Q: What does r²SCAN give for Nb3AsTe3 (space group P63/m, no. 176)?
A: The permittivity at 633 nm (ε1) is 7.1 and the permittivity at 633 nm (ε2) is 11.

Task: estimate the HSE06 result for CsNa2PuCl6 (space group R3).
Answer: calculated least direct gap 3.71 eV

Task: estimate the r²SCAN result for Ca5La (space group P4/mmm, no. 123).
Answer: daylight through a 10 nm film 55 %, width of hyperbolic range 0.00 eV and mean interband ε2 from 800 to 2500 nm 31

Q: What does r²SCAN give for YAu2Ga (space group P63/mmc)?
A: The bulk modulus is 109 GPa.

Task: estimate the r²SCAN result for Li2EuGeS4 (space group I-42m).
Answer: electrons per atom (filled shells, Eu 5d) 1.3, electrons per atom (filled shells, Eu 4f) 7.0, band centre from the valence band top (filled shells, Eu 4f) -0.06 eV, electrons per atom (filled shells, Ge 4s) 1.2, band centre from the valence band top (filled shells, Ge 4s) -11.68 eV and electrons per atom (filled shells, Ge 4p) 2.2

Q: What does r²SCAN give for CaBiO3 (space group P21/c)?
A: The bulk over shear modulus is 2.23, the longitudinal sound speed is 5.37 km/s, the transverse sound speed is 2.84 km/s, the mean sound speed is 3.18 km/s, the Debye temperature is 389 K and the minimum lattice thermal conductivity is 1.0 W/(m K).

Task: estimate the r²SCAN result for Ra2CaPaO6 (space group C2/m, no. 12).
Answer: formation energy -3.18 eV per atom

Q: What does r2SCAN+rVV10 give for As2Se3 (space group P-1, no. 2)?
A: The energy above hull is 21 meV/atom, the cohesive energy is 2.96 eV/atom and the density is 4.63 g/cm³.
In the lab, As2Se3 (amorphous) shows a density of 4.6 g/cm³. In the lab, As2Se3 (phase not stated) shows a cohesive energy of 2.93 eV per atom (heats of formation).

Q: What does r²SCAN give for BaIr2PdGa4 (space group R-3m)?
A: The absorption of a small sphere in water (400 to 700 nm) is 22 μm²/μm³ and the absorption of a small sphere in water (700 to 1350 nm) is 5.2 μm²/μm³.

Q: What does r2SCAN+rVV10 give for Rb2Cu3NpF12 (space group C2, no. 5)?
A: The net magnetic moment is 0.00 μB per atom.

Task: estimate the r2SCAN+rVV10 result for C18H13BrN2O2 (space group Pc, no. 7).
Answer: electrons per atom (filled shells, C 2p) 2.7, band centre from the valence band top (filled shells, C 2p) -5.40 eV, electrons per atom (filled shells, H 1s) 0.7, band centre from the valence band top (filled shells, H 1s) -6.69 eV, electrons per atom (filled shells, O 2p) 4.6 and band centre from the valence band top (filled shells, O 2p) -4.55 eV

Q: What does r2SCAN+rVV10 give for LiSrHoSe3 (space group C2/m, no. 12)?
A: The electrons per atom (filled shells, Ho 5d) is 1.9, the electrons per atom (filled shells, Se 4p) is 5.1 and the band centre from the valence band top (filled shells, Se 4p) is -1.83 eV.